First-principles data

[ωB97M-V//ωB97X-D3(BJ)] gas-phase dissociation SbCl2(SMe)⁺ → SbCl(SMe)⁺ + Cl (remark: not checked against measurements): D(0 K) = 1.88 eV
[ωB97M-V//ωB97X-D3(BJ)] gas-phase dissociation TiMeF3⁺ → TiF3⁺ + CH3 (remark: not checked against measurements): D(0 K) = 1.54 eV
[ωB97M-V//ωB97X-D3(BJ)] the gas-phase dissociation MoCp2Br2⁻ (in loosely held pieces) → MoCpBr2 + Cp⁻ (remark: not checked against measurements): D(0 K) = 2.77 eV
[ωB97M-V//ωB97X-D3(BJ)] the gas-phase dissociation Al(SiMe3)Cl2⁻ → AlCl2⁻ + SiMe3 (remark: not checked against measurements): D(0 K) = 1.64 eV
[ωB97M-V//ωB97X-D3(BJ)] the gas-phase dissociation AlMe(O2CH)⁺ → AlMe + O2CH⁺ (rearranged) (remark: not checked against measurements): D(0 K) = 5.39 eV
[ωB97M-V//ωB97X-D3(BJ)] loss of Cl⁻ from gaseous AlCl2(OSiH3)⁻ to give AlCl(OSiH3) (remark: not checked against measurements): D(0 K) = 2.52 eV
[ωB97M-V//ωB97X-D3(BJ)] gas-phase dissociation CH2NHMe⁻ → NHMe + CH2⁻, parent molecule: methylaminomethyl radical (remark: not checked against measurements; more diffuse functions might bind the anion more; the ion is at best metastable): D(0 K) = 3.10 eV
[ωB97M-V//ωB97X-D3(BJ)] gas-phase dissociation Zr(NMe2)(OH)⁺ → Zr(OH) + NMe2⁺ (remark: not checked against measurements; a ground state's spin is unsure; the ion is taken intact, though it has a lower isomer): D(0 K) = 6.84 eV
[ωB97M-V//ωB97X-D3(BJ)] formation of O⁺ and RuOI2 by cleavage of the rearranged molecular ion RuO2I2⁺ in the gas phase (remark: not checked against measurements; a ground state's spin is unsure): D(0 K) = 8.30 eV
[ωB97M-V//ωB97X-D3(BJ)] the gas-phase dissociation ZrCl2(OEt)⁻ → ZrCl2 + OEt⁻ (remark: not checked against measurements): D(0 K) = 4.62 eV
[ωB97M-V//ωB97X-D3(BJ)] loss of I⁻ from gaseous SnHI⁻ to give SnH (remark: not checked against measurements): D(0 K) = 1.26 eV
[ωB97M-V//ωB97X-D3(BJ)] the gas-phase dissociation HfCl3Br⁻ → HfCl3 + Br⁻ (remark: not checked against measurements): D(0 K) = 2.45 eV
[ωB97M-V//ωB97X-D3(BJ)] the gas-phase dissociation TiCl4(PMe3)⁺ → TiCl4 + PMe3⁺ (remark: not checked against measurements): D(0 K) = 0.33 eV
[ωB97M-V//ωB97X-D3(BJ)] gas-phase dissociation RhCp(PF3)⁺ → Rh(PF3) + Cp⁺ (remark: not checked against measurements): D(0 K) = 4.31 eV
[ωB97M-V//ωB97X-D3(BJ)] the gas-phase dissociation RhF2Cl⁺ → RhFCl⁺ + F (remark: not checked against measurements; a ground state's spin is unsure): D(0 K) = 2.28 eV
[ωB97M-V//ωB97X-D3(BJ)] the gas-phase dissociation WO2(OH)(OtBu)⁻ → WO(OH)(OtBu) + O⁻ (remark: not checked against measurements): D(0 K) = 6.37 eV